r2SCAN on r2SCAN+rVV10 geometries gives 2H-WS2:Cl (P63/mmc, [Cl] = 5.7×10²⁰ cm⁻³, 1.56% of S sites) (bulk layered structure, periodically repeated neutral impurities, r2SCAN+rVV10 lattice of the pure host, spin-orbit coupling not included) (remark: not checked against measurements) a share of the conduction band edge on Cl of 2.4 % and a spin splitting of the conduction band edge (minority minus majority) of 0.012 eV.